r²SCAN with HSE06 band edges gives Mn on Si's site in ZrSiO4 (I41/amd) (in the growth that favours it most, with chemical potentials relative to the elements of -4 eV for Mn and -7.11 eV for Si) (remark: a lower state may be missing; not checked against measurements) a formation energy at the VBM for charge state +3 of -1.67 eV.
r²SCAN with HSE06 band edges predicts that Nb on Mg's site in MgAl2O4 spinel (Fd-3m) (in the growth that favours it most, with chemical potentials relative to the elements of -0.27 eV for Nb and -2.07 eV for Mg) (remark: an unsure finite-size correction; not checked against measurements) has a formation energy at the VBM for charge state +3 of -8.71 eV.
HSE06 predicts that B on O's site in alpha-quartz GeO2 (P3121) (with the pure elements as reservoirs) (remark: not checked against measurements) has a formation energy at the VBM for charge state +1 of 0.41 eV.
r²SCAN with HSE06 band edges gives Zr on Si's site in Si2CN4 (Aea2) (with chemical potentials relative to the elements of -4.49 eV for Zr and -2.98 eV for Si) (remark: the host itself is unstable; the chemical potentials are unsure; not converged with the cell's size; an unsure finite-size correction; not checked against measurements) a formation energy at the VBM for charge state -3 of 16.42 eV.
r²SCAN with HSE06 band edges gives interstitial Pt in cubic Sc2O3 (Ia-3) (in the growth that favours it most, with chemical potentials relative to the elements of 0 eV for Pt) (remark: a lower state may be missing; the guest may have taken a host atom's site; not checked against measurements) a formation energy at the VBM for charge state -2 of 14.31 eV.
r²SCAN+rVV10 with HSE06 band edges gives Mo on Sb's site in BiSbTe3 (P2/m) (an ordered alloy, in the growth that favours it most, with chemical potentials relative to the elements of -0.48 eV for Mo and 0 eV for Sb) (remark: an unsure finite-size correction; not checked against measurements) a formation energy at the VBM for charge state +3 of 1.50 eV, a formation energy at the VBM for charge state 0 of 0.98 eV and a defect formation energy E^f for a mid-gap Fermi level of 0.98 eV.
r²SCAN+rVV10 with HSE06 band edges predicts that chromium at an interstitial site in paraguanajuatite (Bi2Se3) (at the chemical-potential limit giving the lowest formation energy, Δμ(Cr) = -1.02 eV (elemental reference)) (remark: a lower state may be missing; not checked against measurements) has a formation energy at the VBM for charge state +4 of 0.22 eV, a formation energy at the VBM for charge state +3 of -0.58 eV, a formation energy at the VBM for charge state +2 of -0.20 eV, a formation energy at the VBM for charge state +1 of 0.56 eV and a defect formation energy E^f for a mid-gap Fermi level of 0.61 eV.
r²SCAN+rVV10 with HSE06 band edges gives a gadolinium-for-aluminum substitution in ordered Ga0.5Al0.5Sb (P-4m2, No. 115) (chemically ordered alloy, growth conditions giving the lowest formation energy, Δμ(Gd) = -2.44 eV, Δμ(Al) = -0.1 eV with respect to elemental Gd and Al) (remark: the defect may not keep this charge in a larger cell; the guest's 4f shell is frozen; not checked against measurements) a formation energy at the VBM for charge state -2 of 5.58 eV.
r²SCAN with HSE06 band edges predicts that a rhenium-for-indium substitution in ordered In0.25Al0.75As (P-43m, No. 215) (chemically ordered alloy, growth conditions giving the lowest formation energy, Δμ(Re) = 0 eV, Δμ(In) = -0.62 eV with respect to elemental Re and In) (remark: not checked against measurements) has a formation energy at the VBM for charge state +3 of 2.47 eV, a formation energy at the VBM for charge state +2 of 1.78 eV, a formation energy at the VBM for charge state +1 of 2.10 eV, a formation energy at the VBM for charge state 0 of 2.87 eV, a formation energy at the VBM for charge state -1 of 4.77 eV and a formation energy at the VBM for charge state -2 of 7.16 eV.
r²SCAN+rVV10 with HSE06 band edges gives a phosphorus-for-magnesium substitution in ordered Mg0.75Cd0.25Te (P-43m, No. 215) (chemically ordered alloy, growth conditions giving the lowest formation energy, Δμ(P) = -0.01 eV, Δμ(Mg) = -1.96 eV with respect to elemental P and Mg) (remark: the defect may not keep this charge in a larger cell; an unsure finite-size correction; not checked against measurements) a formation energy at the VBM for charge state +3 of 0.70 eV.
r²SCAN with HSE06 band edges predicts that a tungsten-for-lanthanum substitution in cubic La2O3 (substituting at Wyckoff site 24d with 6 O around it at a mean 2.45 Å, best-case growth environment for doping, W and La chemical potentials 0 and -3.49 eV versus their elemental reservoirs) (remark: not checked against measurements) has a formation energy at the VBM for charge state +3 of -7.62 eV, a formation energy at the VBM for charge state +2 of -4.42 eV, a formation energy at the VBM for charge state +1 of -0.90 eV, a formation energy at the VBM for charge state 0 of 2.95 eV, a formation energy at the VBM for charge state -1 of 7.25 eV and a formation energy at the VBM for charge state -2 of 11.90 eV.
r²SCAN+rVV10 with HSE06 band edges gives a manganese-for-boron substitution in hexagonal BN (at the chemical-potential limit giving the lowest formation energy, Δμ(Mn) = -0.51 eV, Δμ(B) = -1.77 eV (elemental references)) (remark: not converged with the cell's size; an unsure finite-size correction; not checked against measurements) a formation energy at the VBM for charge state +2 of 1.74 eV.
HSE06 predicts that a platinum-for-hafnium substitution in hafnon (HfSiO4) (atoms exchanged with reservoirs of the pure elements) (remark: a hybrid suits this metal reservoir poorly; not checked against measurements) has a formation energy at the VBM for charge state -2 of 19.81 eV and a formation energy at the VBM for charge state -4 of 31.19 eV.
r²SCAN with HSE06 band edges gives a rhodium-for-zinc substitution in ordered Mg0.25Zn0.75Se (P-43m, No. 215) (chemically ordered alloy, growth conditions giving the lowest formation energy, Δμ(Rh) = -0.02 eV, Δμ(Zn) = -0.85 eV with respect to elemental Rh and Zn) (remark: not checked against measurements) a formation energy at the VBM for charge state +2 of 0.87 eV, a formation energy at the VBM for charge state +1 of 1.05 eV, a formation energy at the VBM for charge state 0 of 1.64 eV, a formation energy at the VBM for charge state -1 of 3.79 eV, a formation energy at the VBM for charge state -2 of 6.99 eV and a defect formation energy E^f for a mid-gap Fermi level of 1.64 eV.
r²SCAN+rVV10 with HSE06 band edges predicts that tantalum at an interstitial site in orthorhombic Sb2Se3 (at the chemical-potential limit giving the lowest formation energy, Δμ(Ta) = -1.85 eV (elemental reference)) (remark: a lower state may be missing; not checked against measurements) has a formation energy at the VBM for charge state +4 of -0.81 eV, a formation energy at the VBM for charge state +3 of 0.23 eV, a formation energy at the VBM for charge state 0 of 2.89 eV and a formation energy at the VBM for charge state -1 of 3.69 eV.
HSE06 predicts that interstitial Co in stibnite Sb2S3 (Pnma) (with the pure elements as reservoirs) (remark: a lower state may be missing; an unsure finite-size correction; a hybrid suits this metal reservoir poorly; not checked against measurements) has a formation energy at the VBM for charge state -5 of 7.98 eV.
r²SCAN with HSE06 band edges gives Sr on Mg's site in MgZn7Se8 (F-43m) (an ordered alloy, in the growth that favours it most, with chemical potentials relative to the elements of -4.68 eV for Sr and -2.91 eV for Mg) (remark: not converged with the cell's size; not checked against measurements) a formation energy at the VBM for charge state +2 of 2.06 eV, a formation energy at the VBM for charge state 0 of 1.87 eV and a defect formation energy E^f for a mid-gap Fermi level of 1.87 eV.
r²SCAN with HSE06 band edges gives a niobium-for-beryllium substitution in bromellite (BeO) (at the chemical-potential limit giving the lowest formation energy, Δμ(Nb) = 0 eV, Δμ(Be) = -1.51 eV (elemental references)) (remark: not converged with the cell's size; not checked against measurements) a formation energy at the VBM for charge state +1 of 0.78 eV, a formation energy at the VBM for charge state 0 of 7.29 eV, a formation energy at the VBM for charge state -1 of 14.84 eV, a formation energy at the VBM for charge state -2 of 23.30 eV and a defect formation energy E^f for a mid-gap Fermi level of 5.56 eV.
r²SCAN with HSE06 band edges predicts that platinum at an interstitial site in cubic CaF2 (at the chemical-potential limit giving the lowest formation energy, Δμ(Pt) = 0 eV (elemental reference)) (remark: a lower state may be missing; not checked against measurements) has a formation energy at the VBM for charge state +1 of 1.79 eV, a formation energy at the VBM for charge state 0 of 6.50 eV, a formation energy at the VBM for charge state -1 of 13.36 eV, a formation energy at the VBM for charge state -2 of 19.31 eV and a defect formation energy E^f for a mid-gap Fermi level of 6.50 eV.
r²SCAN with HSE06 band edges gives argon at an interstitial site in B-Nb2O5 (at the chemical-potential limit giving the lowest formation energy, Δμ(Ar) = 0 eV (elemental reference)) (remark: a lower state may be missing; the defect may not keep this charge in a larger cell; not checked against measurements) a formation energy at the VBM for charge state -1 of 8.91 eV and a formation energy at the VBM for charge state -2 of 13.14 eV.
r²SCAN with HSE06 band edges gives a bismuth-for-selenium substitution in ordered ZnSe0.25S0.75 (P-43m, No. 215) (chemically ordered alloy, growth conditions giving the lowest formation energy, Δμ(Bi) = 0 eV, Δμ(Se) = -1.7 eV with respect to elemental Bi and Se) (remark: an unsure finite-size correction; not checked against measurements) a formation energy at the VBM for charge state +5 of 0.56 eV and a formation energy at the VBM for charge state +4 of 0.71 eV.
r²SCAN with HSE06 band edges predicts that a lithium-for-gallium substitution in ordered Ga0.25Al0.75P (P-43m, No. 215) (chemically ordered alloy, growth conditions giving the lowest formation energy, Δμ(Li) = -1.19 eV, Δμ(Ga) = -0.94 eV with respect to elemental Li and Ga) (remark: not checked against measurements) has a formation energy at the VBM for charge state +3 of 2.88 eV, a formation energy at the VBM for charge state +2 of 3.19 eV, a formation energy at the VBM for charge state -2 of 4.22 eV and a defect formation energy E^f for a mid-gap Fermi level of 1.91 eV.
r²SCAN with HSE06 band edges predicts that a cerium-for-indium substitution in ordered In0.5Al0.5P (P-4m2, No. 115) (at the chemical-potential limit giving the lowest formation energy, Δμ(Ce) = -3.47 eV, Δμ(In) = -0.66 eV (elemental references)) (remark: not checked against measurements) has a formation energy at the VBM for charge state +1 of 1.95 eV, a formation energy at the VBM for charge state 0 of 2.31 eV, a formation energy at the VBM for charge state -2 of 7.70 eV and a defect formation energy E^f for a mid-gap Fermi level of 2.31 eV.
r²SCAN with HSE06 band edges + a polaron self-interaction correction predicts that a phosphorus-for-sulfur substitution in cubic ZnS (at the chemical-potential limit giving the lowest formation energy, Δμ(P) = -0.4 eV, Δμ(S) = -1.77 eV (elemental references)) (remark: not checked against measurements) has a formation energy at the VBM for charge state 0 of 1.19 eV.